Simulation summary

When an In atom (with a share of the trapped electrons; neighbours O at 2.09, 2.13 and 2.17 Å; nearest metal Ga at 2.73 Å; 1.41 Å from the defect) at an O vacancy (charge 0; the missing O was bonded to 2 In and 1 Ga; nearest metals In at 1.4 Å, Ga at 1.7 Å, In at 2.2 Å, Ga at 3.7 Å and Ga at 3.7 Å) in a-InGaZnO$_4$ is calculated with r2SCAN ΔSCF (remark: not checked against measurements; a learned potential made the glass), the E$_B$(In 3d) − ⟨E$_B$(In 3d, defect-free film)⟩ is -0.21 eV.